{"compound": "Zn2Au2Sr", "space_group": "P4/nmm", "method": "TM", "remark": "doubtful: the k-mesh, or the interpolation on it, may be too coarse", "density of states within about 0.2 eV of the Fermi level [states/eV per atom]": 0.464}
{"compound": "hexagonal CoS(10-10) surface", "system": "8.6-Å-thick slab", "method": "rev-vdW-DF2", "remark": "doubtful: it includes the strain energy of another functional's geometry", "surface energy [J/m²]": 0.8}
{"compound": "ZrHf2C3", "space_group": "P-3m1", "system": "Nb on the Zr site (Nb_Zr), 25% Nb-doped", "method": "TM", "density of states within about 0.4 eV of the Fermi level [states/eV per atom]": 0.183}
{"compound": "Ru4Ir4Ni", "space_group": "I4/mmm", "system": "(100) surface, 8.0 Å film", "method": "GGA-PBEsol", "calculated band gap [eV]": 0.0}
{"compound": "Cr2ScTe4(110) surface", "space_group": "C2/m", "system": "11.3-Å-thick slab", "method": "r²SCAN", "net moment [μB per atom]": 1.0}
{"compound": "TiCoGe2", "space_group": "P4/nmm", "system": "(100) surface, 3.7 Å film", "method": "optPBE-vdW", "remark": "doubtful", "density of states within about 0.2 eV of the Fermi level [states/eV per atom]": 0.631}
{"compound": "Nb4Ta2As3P3", "space_group": "C2", "system": "Sb on the P site (Sb_P) (next to 3 Nb and 3 Ta), 1 in every 9 substituted", "method": "HSE", "calculated gap between filled and empty levels [eV]": 0.000}
{"compound": "Hf3Sn2S7Se3", "space_group": "P3m1", "system": "Sb substituting for Se (site 3 of 3), 1 in 9", "method": "HSE06+D3(BJ)", "calculated gap between filled and empty levels [eV]": 0.000}
{"compound": "Y6Sb2AsTe3", "space_group": "P-1", "system": "neutral Te vacancy (V_Te) (site 2 of 2), 36-atom cell, chemical potentials of the pure elements", "method": "mBEEF", "remark": "doubtful: it includes the strain energy of another functional's geometry", "defect formation energy [eV]": 3.8}
{"compound": "Cu5HfSc4(101) surface", "space_group": "P4/mmm", "system": "9.4-Å-thick slab", "method": "DFT-LDA", "remark": "doubtful: it includes the strain energy of another functional's geometry", "surface energy [J/m²]": 2.0}
{"compound": "Pt2MnZr(100) surface", "space_group": "I-4m2", "system": "3.9-Å-thick slab", "method": "vdW-DF-C09", "density of states within about 0.2 eV of the Fermi level [states/eV per atom]": 1.058, "spin polarisation near the Fermi level [%]": -34.06, "largest spin moment on one atom [μB]": 4.344}
{"compound": "AlGa2ScN4", "space_group": "Cmmm", "system": "Ti on the Ga site (Ti_Ga), 1 in every 8 substituted", "method": "AM05", "remark": "doubtful: it includes the strain energy of another functional's geometry", "substitution energy [eV]": -2.7}
{"compound": "ordered Sc3Ga0.25Al0.75", "space_group": "P4/mmm", "system": "neutral Al vacancy (V_Al) (site 2 of 2), 32-atom supercell", "method": "GGA-PBEsol", "density of states within about 0.4 eV of the Fermi level [states/eV per atom]": 1.447}
{"compound": "La2Ag3GaAl4", "space_group": "P-4m2", "system": "Cd substituting for Ga, 1 in 4", "method": "DFT-LDA", "density of states within about 0.4 eV of the Fermi level [states/eV per atom]": 0.491}
{"compound": "Bi2AcLi2Rb(11-20) surface", "space_group": "P-3m1", "system": "9.8-Å-thick slab", "method": "r²SCAN", "electron affinity [eV]": 2.4}
{"compound": "GaSe", "space_group": "Amm2", "lab value": "GaSe (layered): band gap 2.05 eV", "method": "rev-vdW-DF2", "calculated band gap [eV]": 0.6}
{"compound": "Zn2Rh2Y(100) surface", "space_group": "P4/mbm", "system": "10.8-Å-thick slab", "method": "r²SCAN", "density of states within about 0.2 eV of the Fermi level [states/eV per atom]": 0.453}
{"compound": "SnPb3S4", "space_group": "Amm2", "method": "PBE0", "calculated widest gap near the Fermi level [eV]": 1.917, "calculated gap between filled and empty levels [eV]": 1.917}
{"compound": "Ti3GaAl2", "space_group": "C2/m", "system": "(100) surface, 8.4 Å film", "method": "r²SCAN", "work function [eV]": 4.0}
{"compound": "PdLaMgSi2", "space_group": "I-4m2", "method": "optB88-vdW", "density of states within about 0.4 eV of the Fermi level [states/eV per atom]": 0.255}
{"compound": "Zr2MoGe6", "space_group": "C222", "system": "(001) surface, 20.6 Å film", "method": "r²SCAN", "remark": "doubtful", "density of states within about 0.2 eV of the Fermi level [states/eV per atom]": 0.383}
{"compound": "SrPdSb", "space_group": "P63/mmc", "system": "(11-20) surface, 6.7 Å film", "method": "GGA-PBEsol", "surface energy [J/m²]": 1.0}
{"compound": "Ag2MnSnS4", "space_group": "I-4", "method": "optPBE-vdW", "largest spin moment on one atom [μB]": 4.146}
{"compound": "TaW2S6", "space_group": "Cm", "method": "r²SCAN+rVV10+SOC", "remark": "doubtful: it includes the strain energy of another functional's geometry", "energy of formation [eV per atom]": -1.1}